Calculated properties

Task: estimate the DFT (r2SCAN) result for an O atom (bonded to 3 Ga at 1.85 to 1.90 Å) in non-crystalline Ga-Zn oxide of metal composition Ga:Zn = 5:1 (defect-free quenched configuration #5) (remark: such values missed their lab check; a learned potential made the glass).
Answer: C_Q(¹⁷O) 4.48 MHz and quadrupole asymmetry parameter η 0.12

Q: What does DFT (r2SCAN) give for an O atom (bonded to 2 In and 1 Ga at 1.82 to 2.14 Å) in amorphous oxide with a metal composition of In:Ga:Zn = 4:1:1 (defect-free quenched configuration #7) (remark: such values missed their lab check; a learned potential made the glass)?
A: The C_Q(¹⁷O) is 4.61 MHz and the quadrupole asymmetry parameter η is 0.43.